Boltzmann equation in PET-MAD, on a structure that the potential relaxed and DFT didn't run on Ge₂LiTe₃ (space group C2/m), temperature: 300 finished: mean ratio of phonon linewidth to phonon frequency at 300 K from the Boltzmann equation with MLIP force constants = 23.91 %